PS2Ti2 [R-3m, no. 166] by r²SCAN => shear modulus 27 GPa, Young's modulus 66 GPa
AgAlF6 [R-3, no. 148] by r²SCAN => density 4.40 g/cm³, energy above competing phases 60 meV/atom, cohesive energy 3.92 eV/atom
Al2TeS2 [I41md], (110) surface by r²SCAN (remark: on (110), N next to Al, H to S) => energy of NH3's fragments side by side in r2SCAN -1.00 eV
ATO-type AlO4P by r²SCAN => hole self-trapping energy 0.95 eV, depth of the self-trapped hole's level 2.43 eV
Fe3Ir13 [Amm2, no. 38] by r²SCAN => shear modulus 183 GPa, Young's modulus 461 GPa
Cu3Se4V [Pmn21, no. 31], (010) slab by r²SCAN => surface energy 0.32 J/m2
Bi2CaSe4 [R-3m, no. 166] by r2SCAN+rVV10 => density 6.48 g/cm³, energy above competing phases 18 meV/atom, cohesive energy 3.54 eV/atom
Ba7HgO28Sr6 [P-1, no. 2], gap: HSE06, wavelength: 589, thickness: 500 by r²SCAN => computed Kane energy of the transition across the least direct gap 0.00 eV
As4Ba4O3Zn5 [C2221, no. 20] by r2SCAN+rVV10 => volume 21.0 Å³/atom
IrNiO4 [Cmmm, no. 65], (010) slab by r²SCAN => surface energy 0.77 J/m2
IO6RbSr2 [R-3, no. 148] by r²SCAN => magnetic moment 0.00 μB/atom
Be3N2 [Pn-3m, no. 224] by r²SCAN => density 2.74 g/cm³, cohesive energy 5.09 eV/atom [experiment: Be3N2 (cubic, Ia-3): density 2.71 g/cm³]
MgPt2Sn3 [P-4m2, no. 115] by r²SCAN => computed band gap 0.00 eV
F2GeO [Pnma, no. 62] by r2SCAN+rVV10 => density 4.71 g/cm³, cohesive energy 4.45 eV/atom
Pd2Cu [Immm] by r²SCAN => formation energy -0.06 eV/atom
AlMg2Rh4V [Fd-3m, no. 227], face: (1 1 1) by r²SCAN => mean surface energy of the equilibrium shape 2.02 J/m², flatness of the equilibrium shape 1, elongation of the equilibrium shape 1, sphericity of the equilibrium shape 0.94, formation energy of a 5 nm particle -0.474 eV per atom, share of the equilibrium shape on {111} 4 %
Al2C2Sr [Amm2, no. 38] by r²SCAN => energy of the cheapest swap of two unlike atoms 6.20 eV
SiTc3 [C2/m, no. 12] by r²SCAN => volume 13.4 Å³/atom
Gd2Mo3O12 [P-421m] by r²SCAN => computed band gap 4.03 eV
inverse spinel MgGa2O4 [Imma], (001) surface by r²SCAN => surface energy 1.49 J/m2
w-BN, (21-30) slab by r²SCAN => surface energy 2.34 J/m2
GeNi2Se [Pmma, no. 51] by r2SCAN+rVV10 => shear modulus 48 GPa, Young's modulus 128 GPa
BaBiInS4 [Pnma, no. 62] by r2SCAN+rVV10 => magnetic moment 0.00 μB/atom
AlP [P63, no. 173] by r²SCAN => electronic permittivity by r2SCAN 7.19 [experiment: AlP (cubic, F-43m): electronic permittivity 7.4]